Simulation summary

Crystal; Symmetry; System; Functional; Remark; Result
ScBiFe2O6; R3, #146; -; PBEsol; doubtful; hole mass (harmonic mean over directions) 1.365 m_e
ordered In0.5Al0.5N; P3m1, #156; (0001) in-plane biaxial strain of +0.5%; revPBE; -; hole mass (harmonic mean over directions) 0.400 m_e
gadolinium(III) chloride (GdCl3); P63/m, #176; -; PBEsol; doubtful; hole mass (harmonic mean over directions) 1.012 m_e
Sr3SSe2; P-6m2, #187; -; LDA; -; hole mass (harmonic mean over directions) 0.860 m_e
ordered MoS0.5Te1.5; P3m1, #156; (0001) in-plane biaxial strain of +1%; GLLB-SC; doubtful: the gap is so narrow that the bands may be inverted; hole mass (harmonic mean over directions) 1.088 m_e
PbFCl; P63/mmc, #194; -1% uniaxial deformation along [0001]; PBE; -; "hole mass (harmonic mean over directions) 1.032 m_e; energy relative to the unstrained cell 0.274 meV/atom; uniaxial stress, positive in tension -0.329 GPa"
ordered In0.25Ga0.75P0.5As0.5; Pmm2, #25; -; GLLB-SC; -; hole mass (harmonic mean over directions) 0.167 m_e
ScTeCl; -; 2D form, uniaxially strained by -2% along a shortest lattice vector; r2SCAN; -; "hole mass (harmonic mean over directions) 1.651 m_e; energy relative to the unstrained cell 0.936 meV/atom; uniaxial stress, positive in tension -0.290 N/m"
ordered Sn0.5Ge0.5Se0.25Te0.75; Pm, #6; -; r²SCAN+rVV10; -; hole mass (harmonic mean over directions) 0.331 m_e
SnWO5; Cc, #9; -2% uniaxial deformation along [010]; AM05; doubtful; hole mass (harmonic mean over directions) 8.458 m_e
AsNbO4; Pna21, #33; +0.8% uniaxial deformation along [001]; GLLB-SC; doubtful; hole mass (harmonic mean over directions) 5.098 m_e
LiNbO3-type zinc metagermanate; -; (10-10) in-plane biaxial strain of -1%; PBE; -; "hole mass (harmonic mean over directions) 2.647 m_e; energy relative to the unstrained cell 2.310 meV/atom; mean in-plane stress, positive in tension -3.539 GPa"
La2Zr2O7; Fd-3m; -; PBE; doubtful; hole mass (harmonic mean over directions) 0.817 m_e
cubic barium chloride; Fm-3m, #225; +0.75% uniaxial deformation along [001]; r2SCAN; doubtful; hole mass (harmonic mean over directions) 1.262 m_e
Na6LiAuS4; C2/m; -; PBEsol; doubtful; hole mass (harmonic mean over directions) 1.723 m_e
ordered AlAs0.75Sb0.25; R3m, #160; -; PBEsol; -; "hole mass (harmonic mean over directions) 0.249 m_e; shear modulus (Hill average) 35.95 GPa; Young's modulus (Hill average) 91.31 GPa; elastic constant C11 120.3 GPa; elastic constant C12 41.54 GPa"